DFT results

| Compound | System | Theory | Remark | Stable charge state q for any EF in the a-InGaZnO4 gap [e] |
|---|---|---|---|---|
| W on Ga's site with added F near the interface of amorphous HfO2 on amorphous InGaZnO4 | 1.4 Å into the amorphous InGaZnO4 from interface 1 | hybrid DFT (HSE06) | one site in one model; shallow levels aren't counted; includes a wider rearrangement of the stack | 2 |
| an Al vacancy with added 3 H near the interface of amorphous Al2O3 on amorphous InGaZnO4 | 1.8 Å into the amorphous Al2O3 from interface 1 | hybrid DFT (HSE06) | one site in one model; shallow levels aren't counted | 0.00 |